Calculated properties

Compound, Case, Theory, Remark, "ΔG(INT4) vs. separated reactants (adduct, 25 °C) [kJ/mol]", Free energy of TS5 (Si-N bond breaking) at 25 °C with respect to the separated reactants [kJ/mol], Free energy of the product complex with respect to the isolated reactants at 25 °C [kJ/mol]
Si–N bond-breaking reaction between OH⁻ and a cluster mimicking silicon nitride (SiF3-NH2) under aqueous conditions, "3 further explicit waters, etchant at 1 mol/L, associative path", DLPNO-CCSD(T)/CBS//B3LYP-D4 plus ωB97M-V/SMD solvation, this method missed its lab check, -63.9, -53.1, -104.1